Calculated properties

BEEF-vdW on rev-vdW-DF2 geometries gives an ordered monolayer of the thiol C6HF5S (R-SH → RS* + ½ H2, R = pentafluorophenyl) on clean copper (111) surface (3.04 molecules/nm², 1 per cell) (remark: not checked against measurements) a work function of the uncoated surface of 4.97 eV.